Computed values

## amorphous Al2O3 surface with OH at an areal density of 7.2 nm⁻², surface Al atom (bonded to 5 O, and to N of the adsorbate; 1.9 Å below the adsorbate-free surface's top heavy atom) beside intact adsorbed 1,2,4-triazole, coverage 0.90 per nm²
PBEsol ΔSCF on r2SCAN+rVV10 geometries results
remark: one small patch, and a learned potential made the glass; the surface is metastable, as it has a lower form
Al 2p3/2 chemical shift referenced to the substrate's own Al 2p3/2 line: 0.48 eV

## In in place of one Mo atom 2.4 Å below the Si-terminated Mo3Si(110) surface
rev-vdW-DF2 results
remark: this method missed its lab check on pure metals
energy change on replacing one molybdenum atom with indium drawn from gaseous InH3 less 3/2 H2, the removed atom going to solid molybdenum: 0.64 eV
energy of segregation from the corresponding site 4.1 Å deep to this site (negative if favorable): -0.12 eV

## Ru (P63/mmc), Co on Ru's site
PBEsol on r2SCAN geometries results
μ(Co): 0.0 μ_B

## gas-phase reaction Si(NMe2)3(NiPr2) → SiH(NMe2)3 + iPrN=CMe2
transition-state theory on ωB97M-V//PBE0-D3(BJ) results
remark: not checked against measurements
log10 of the high-pressure-limit rate constant in s⁻¹ at 200 °C: -21.8
log10 of the high-pressure-limit rate constant in s⁻¹ at 300 °C: -15.8
log10 of the high-pressure-limit rate constant in s⁻¹ at 400 °C: -11.5

## amorphous SiO2 with 4.1 OH per nm², reaction [C2H3O2]* + Mo(PhEt)2 → [C2H3O2]Mo(PhEt)* + PhEt (Mo(PhEt)2 = bis(ethylbenzene)molybdenum) at a full inhibitor layer of acetic acid (bound by AcOH + OH* → C2H3O2* + H2O; 3.4 per nm²), less one molecule per cell,, 1.45 nm² cell, gas at 10 Pa
transition-state theory on rev-vdW-DF2//r2SCAN+rVV10 results
remark: not checked against measurements; a structure isn't fully relaxed; from a constrained structure, not a true saddle; one patch of a glass that a learned potential made; the constraint may raise the top; the products lie above the transition state; the separated products may be too high; the slab has a lower form; with estimated vibrations
log10(net TOF / s⁻¹) at 150 °C, without competing reactions: -17.0
log10(net TOF / s⁻¹) at 250 °C, without competing reactions: -13.6
log10(net TOF / s⁻¹) at 350 °C, without competing reactions: -11.4

## a-InGaZnO4 (cooling rate 270 K/ps), H atom (neighbours Zn at 1.63 Å (which has 3 O), Zn at 2.13 Å (3 O), In at 2.16 Å (5 O); nearest O at 2.63 and 2.78 Å) at an O vacancy holding one H (charge 0; as H on metal; the missing O was bonded to 1 In, 1 Ga and 2 Zn; nearest metals Zn at 1.7 Å, In at 2.1 Å, Ga at 2.3 Å, Zn at 2.4 Å and In at 3.4 Å)
HSE06 on r2SCAN geometries results
remark: not checked against measurements; a learned potential made the glass; it may ionize in a larger cell; this form is never the stable one in HSE06
Fermi contact term of the ¹H hyperfine interaction: 131 MHz
¹H hyperfine coupling tensor principal component (smallest in magnitude): 124 MHz
intermediate-magnitude principal value of the ¹H hyperfine tensor: 126 MHz
¹H hyperfine coupling tensor principal component (largest in magnitude): 143 MHz

## amorphous In-Ga-Zn oxide (In:Ga:Zn = 1:3:2), O atom (bonded to 1 In, 1 Ga and 1 Zn; 3.36 Å from the defect) at an O vacancy (charge +2; the missing O was bonded to 2 In and 1 Ga; nearest metals Ga at 2.0 Å, Ga at 2.4 Å, In at 2.4 Å, In at 3.0 Å and Ga at 3.0 Å)
r2SCAN results
remark: such values missed their lab check; a learned potential made the glass; includes a lasting rearrangement of the glass
C_Q(¹⁷O): 5.69 MHz
EFG asymmetry parameter η: 0.37

## RhB (P63/mmc)
HSE06 results
remark: not checked against measurements
SF, summed over both spins: 15.6 Å⁻²
Fermi velocity averaged over the Fermi surface: 9.87 ×10⁵ m/s
g(EF), electronic density of states per atom at the Fermi level: 0.103 states/(eV atom)